TiGa3O6 (space group R3)
functional: GGA-PBE
remark: doubtful: it includes the strain energy of another functional's geometry
energy of mixing from Ga2O3 and Ti2O3 in the R-3c structure: 65.93 meV/atom